Within PBE0-D3(BJ)/SMD//B3LYP-D4, OH⁻ attack in aqueous solution that breaks the Si–Si bond of SiF-Si below the dimer of a nine-atom Si(100) cluster passivated with hydrogen (3 additional explicit H₂O, etchant at 1 mol L⁻¹, associative reaction path) (remark: this method missed its lab check) is found to have a Gibbs energy of the product complex relative to the separated reactants (25 °C) of -92.0 kJ/mol.